Calculated properties

1. YSn3Sb4 (Pm-3m): DFT (PBEsol) (remark: doubtful: the cell and its end members may not have kept one structure) energy relative to the composition-weighted average of SnSb and YSb in their Fm-3m forms 97.99 meV/atom
2. YSnSb2 (P4/mmm): r²SCAN+rVV10 (remark: doubtful: it includes the strain energy of another functional's geometry) energy relative to the composition-weighted average of SnSb and YSb in their Fm-3m forms 116.1 meV/atom